Calculated properties

When BeAg2SnTe3S [P1, no. 1] is calculated with PBEsol, the average volume per atom is 26.9 A^3/atom.

When V2PdAuNi8 [P-4m2, no. 115] is calculated with MACE-MPA-0 (machine-learned potential), the average volume per atom is 12.3 A^3/atom.

When Bi3O [P6_3/mcm, no. 193] is calculated with r2SCAN, the formation energy is -0.12 eV/atom.

We ran HISS on FeSi2 (iron disilicide) [C2/m, no. 12] (remark: doubtful) and found that its theoretical lowest direct band-gap energy E_dir is 1.136 eV. In experiments on FeSi2 (β, Cmce), the smallest direct gap is 0.89 eV (single crystal, n-type, extrapolated to 0 K, photoconductivity).

When HgIn7 [Fm-3m] is calculated with HSE12s, the theoretical band-gap energy is 0.00 eV.

When SnGeO4 [Cmmm, no. 65] is calculated with SevenNet-0+D3(BJ) (machine-learned potential), the average volume per atom is 11.0 A^3/atom.

We ran r²SCAN+rVV10 on NbRu3 [I4/mmm] (-2.4% uniaxial strain along [001]) and found that its average volume per atom is 14.4 A^3/atom.

We ran HSE06 on CeY2In3 [P4/mmm, no. 123] and found that its near-Fermi-level density of states (DOS, window half-width ≈ 0.2 eV) is 0.481 states/eV per atom, its spin polarization ratio near the Fermi energy is 10.93 % and its maximum site-projected spin moment is 1.195 μB.